Simulation summary

transition-state theory on r2SCAN+rVV10 gives the reaction B-O + CH3OH → B-OCH3 + H-O of one molecule with one B-O bond in B- and P-doped silica glass with B:P:Si = 3:2:14 (simulated as Si28B6P4O75) (at one 1.35 Å bond selected for low product energy, attacked B coordinated by 3 O, leaving O by 1 B and 1 Si, B–O–Si angle 155°) (remark: not checked against measurements; the glass is a bond-switching model; a higher saddle may lie on the way; no tunnelling or back reaction) a log10 prefactor (s⁻¹, incl. ZPE term, 25 °C) of 14.9, a log10(k/s⁻¹) at 400 °C, with the molecule already next to the bond of 2.5, a log₁₀ k_eff (effective rate per bond in s⁻¹, equilibrium with 1 bar gas, 400 °C) of -2.6, a log10 prefactor (s⁻¹, incl. ZPE term, 400 °C) of 13.9, a log10(k/s⁻¹) at 900 °C, with the molecule already next to the bond of 7.1 and a log₁₀ k_eff (effective rate per bond in s⁻¹, equilibrium with 1 bar gas, 900 °C) of 0.0. transition-state theory on r2SCAN+rVV10 predicts that the reaction Si-O + HCl → Si-Cl + H-O of one molecule with one Si-O bond in glassy SiO_x at x = 1.75 (Si40O70 structural model) (at one 1.64 Å bond picked for a low product, with the attacked Si bonded to 3 O and 1 Si, and the leaving O to 2 Si at an angle of 139° to the bond) (remark: not checked against measurements; the glass is a bond-switching model; rough, as the saddle's unstable mode wasn't resolved; no tunnelling or back reaction) has a log10 prefactor (s⁻¹, incl. ZPE term, 900 °C) of 12.3. transition-state theory on r2SCAN+rVV10 predicts that the reaction Si-CH3 + H2S → Si-SH + CH4 of one molecule with one Si-CH3 bond in a-SiC:H (42 at.% H, Si40C44H60) (at one 1.89 Å Si–C bond chosen for a low-energy product, with the attacked Si bonded to 4 C and the leaving C bonded to 3 H and 1 Si at 104°, 109° and 122° to the bond) (remark: not checked against measurements; the glass is a bond-switching model; the highest of 2 saddles; no tunnelling or back reaction) has a log10 prefactor (s⁻¹, incl. ZPE term, 25 °C) of 13.5, a log10(k/s⁻¹) at 400 °C, with the molecule already next to the bond of -2.3, a log₁₀ k_eff (effective rate per bond in s⁻¹, equilibrium with 1 bar gas, 400 °C) of -9.7, a log10 prefactor (s⁻¹, incl. ZPE term, 400 °C) of 12.8, a log10(k/s⁻¹) at 900 °C, with the molecule already next to the bond of 3.9 and a log₁₀ k_eff (effective rate per bond in s⁻¹, equilibrium with 1 bar gas, 900 °C) of -3.1. transition-state theory on r2SCAN+rVV10 predicts that the reaction Hf-O + H2 → Hf-H + H-O of one molecule with one Hf-O bond in La2Hf2O7 glass (at one 1.98 Å bond between the attacked Hf (bonded to 6 O) and the leaving O (bonded to 1 Hf and 2 La, at 106° and 128° to the bond), selected for its low transition state) (remark: not checked against measurements; a learned potential made the glass; other bonds change too; rough, as the saddle's unstable mode wasn't resolved; the attacked bond doesn't fully break; no tunnelling or back reaction) has a log10 prefactor (s⁻¹, incl. ZPE term, 25 °C) of 12.8, a log10 prefactor (s⁻¹, incl. ZPE term, 400 °C) of 12.5 and a log10 prefactor (s⁻¹, incl. ZPE term, 900 °C) of 12.3. transition-state theory on r2SCAN+rVV10 gives the reaction Al-O + HCl → Al-Cl + H-O of one molecule with one Al-O bond in Al3O3N glass (single representative site, d(Al–O) = 1.76 Å, attacked Al coordination: 2 O + 2 N, leaving O coordination: 3 Al, ∠Al–O–Al = 93° and 137° to the breaking bond) (remark: not checked against measurements; a learned potential made the glass; other bonds change too; the attacked bond doesn't fully break; no tunnelling or back reaction) a log10 prefactor (s⁻¹, incl. ZPE term, 25 °C) of 13.7, a log10 prefactor (s⁻¹, incl. ZPE term, 400 °C) of 13.3 and a log10 prefactor (s⁻¹, incl. ZPE term, 900 °C) of 13.2. transition-state theory on r2SCAN+rVV10 predicts that the reaction Si-O + NH3 → Si-NH2 + H-O of one molecule with one Si-O bond in amorphous Hf2Si2O5N2 (at one 1.59 Å bond picked for a low transition state, with the attacked Si bonded to 3 O and 1 N, and the leaving O to 1 Si and 1 Hf at an angle of 132° to the bond) (remark: not checked against measurements; a learned potential made the glass; other bonds change too; the highest of 3 saddles; includes the molecule's move from another atom, where it may react more easily; rough, as the saddle's unstable mode wasn't resolved; no tunnelling or back reaction) has a log10 prefactor (s⁻¹, incl. ZPE term, 25 °C) of 12.9, a log10 prefactor (s⁻¹, incl. ZPE term, 400 °C) of 12.6 and a log10 prefactor (s⁻¹, incl. ZPE term, 900 °C) of 12.5. transition-state theory on r2SCAN+rVV10 predicts that the reaction Si-OH + HBr → Si-Br + H2O of one molecule with one Si-OH bond in OH-containing amorphous SiO2 (OH/Si molar ratio 1/6, cell composition Si36O75H6) (for a single site chosen for its low-energy transition state, bond length 1.62 Å, the Si under attack bound to 4 O and the departing O to 1 H and 1 Si at 124° to that bond) (remark: not checked against measurements; the glass is a bond-switching model; no tunnelling or back reaction) has a log10 prefactor (s⁻¹, incl. ZPE term, 25 °C) of 10.4, a log10(k/s⁻¹) at 400 °C, with the molecule already next to the bond of 5.4, a log₁₀ k_eff (effective rate per bond in s⁻¹, equilibrium with 1 bar gas, 400 °C) of -1.3, a log10 prefactor (s⁻¹, incl. ZPE term, 400 °C) of 11.0, a log10(k/s⁻¹) at 900 °C, with the molecule already next to the bond of 7.9 and a log₁₀ k_eff (effective rate per bond in s⁻¹, equilibrium with 1 bar gas, 900 °C) of 1.3.